{"formula": "InTe(111) deposited on InF₃(011̄2)", "xc": "r2SCAN+rVV10", "remark": "this method failed a lab check: work of separation", "work of separation [J/m²]": 0.677}
{"formula": "KF(100) deposited on RbO(011)", "xc": "r2SCAN+rVV10", "work of separation [J/m²]": 0.285, "shortest distance across [Å]": 2.76, "interface dipole [eV]": 0.118}
{"formula": "Ir(001) on WO3(−101) (monoclinic tungsten trioxide structure)", "xc": "r2SCAN+rVV10", "remark": "this method failed a lab check: a work of adhesion's change between two substrates", "work of separation [J/m²]": 0.820, "work of adhesion (at most twice the metal's surface energy) [J/m²]": 0.819, "contact angle [degrees]": 140}
{"formula": "KMgF₃(110) deposited on GaP(110), fit 2", "xc": "r2SCAN+rVV10", "work of separation [J/m²]": 0.861, "shortest distance across [Å]": 2.06, "interface dipole [eV]": -1.29}
{"formula": "CaSO₄(010) deposited on ScTaO₄(010)", "xc": "r2SCAN+rVV10", "work of separation [J/m²]": 0.836, "shortest distance across [Å]": 2.30, "interface dipole [eV]": -0.145}
{"formula": "Pcca BiGaO3(010) on R-3 La4Ti3O12(0001)", "xc": "r2SCAN+rVV10", "work of separation [J/m²]": 1.04, "shortest distance across [Å]": 2.33, "interface dipole [eV]": 0.00792}
{"formula": "Pbcn Mo2C(101) on P42/mnm TiO2(100), fit 3", "xc": "r2SCAN+rVV10", "remark": "this method failed a lab check: work of separation", "work of separation [J/m²]": 1.76}
{"formula": "Fm-3m SrF2(111) on I41/amd YPO4(100)", "xc": "r2SCAN+rVV10", "work of separation [J/m²]": 0.961, "shortest distance across [Å]": 2.13, "interface dipole [eV]": 0.0688}
{"formula": "LiF(100) deposited on Ag₂SO₄(011)", "xc": "r2SCAN+rVV10", "work of separation [J/m²]": 0.452, "shortest distance across [Å]": 2.09, "interface dipole [eV]": -0.429}
{"formula": "hexagonal NbN(101̄0) deposited on Nb₂Se(001)", "xc": "r2SCAN+rVV10", "work of separation [J/m²]": 1.25, "shortest distance across [Å]": 2.13, "contact potential [eV]": 1.87}
{"formula": "AlGaN₂(010) [wurtzite (10-10)] deposited on HfGeO₄(001)", "xc": "r2SCAN+rVV10", "work of separation [J/m²]": 1.02, "shortest distance across [Å]": 1.91, "interface dipole [eV]": -0.211}
{"formula": "P-3m1 Sc2C(0001) on Fm-3m CaO(100)", "xc": "r2SCAN+rVV10", "remark": "this method failed a lab check: work of separation", "work of separation [J/m²]": 0.425}